Calculated properties

* ScRh (Pm-3m), on the lattice of YRh: LDA calculated band gap 0.00 eV [measured: unstrained ScRh (CsCl type, Pm-3m): band gap = 0 eV (a metal, no gap)]
* hexagonal Sc$_7$Mg (#187), -2.4% biaxial strain in the (0001) plane: GGA-PBE calculated band gap 0.00 eV